compound	system	functional	remark	net spin within the atom's Voronoi cell [electrons]
m-HfO₂	(Ca_Hf + Si_Hf) complex, charge -1, spin 1/2, about C1 symmetry, nucleus: Hf with 7 O at 2.05 to 2.23 Å, 3.1 Å from the atom with the most spin	r²SCAN on HSE06 geometries	this charge is never the stable one	-0.004